Fe-Pt-Pd compound Fe2PtPd (Pmmm), (110) slab, 4.4-Å-thick slab | EAM (force field) | γ_surf 2.0 J/m^2
PtNi3 (C2/m), (100) surface, 12.7 Å film | PET-OMat-S (machine-learned potential) | γ_surf 1.8 J/m^2
magnesium zinc oxide MgZnO2 (Cmmm), (100) slab, 3.9-Å-thick slab | rigid-ion Morse (force field) | γ_surf 3.0 J/m^2
δ-Al3Pd2, (0001) slab, 5.2-Å-thick slab | DFT-r2SCAN (remark: doubtful: it includes the strain energy of another functional's geometry) | γ_surf 1.5 J/m^2
K2PtC2 (P-3m1), (11-20) surface, 10.2 Å film | DFT (LDA) (remark: doubtful: it includes the strain energy of another functional's geometry) | γ_surf 0.5 J/m^2
Ba2ClP (R-3m), (11-20) slab, 6.8-Å-thick slab | MACE-MPA-0 (machine-learned potential) | γ_surf 0.6 J/m^2
wurtzite CdSe (P63mc), (10-10) slab, 3.7-Å-thick slab | WC | γ_surf 0.3 J/m^2
potassium cadmium chloride KCdCl3 (Pnma), (010) slab, 8.1-Å-thick slab | DFT-PBE | γ_surf 0.2 J/m^2
O4SiTi (Cmmm), (100) slab, 6.2-Å-thick slab | SevenNet-0 (machine-learned potential) | γ_surf 0.4 J/m^2
zirconium hafnium selenide ZrHfSe4 (I-4m2), (100) slab, 5.3-Å-thick slab | PET-OMAD-S (machine-learned potential) | γ_surf 0.3 J/m^2
In-Bi compound InBi (P4/nmm), (100) slab, 7.4-Å-thick slab | PW91 (remark: doubtful: it includes the strain energy of another functional's geometry) | γ_surf 0.4 J/m^2
zincblende InSb (F-43m), (110) slab, 11.4-Å-thick slab | RPBE (remark: doubtful: it includes the strain energy of another functional's geometry) | γ_surf 0.3 J/m^2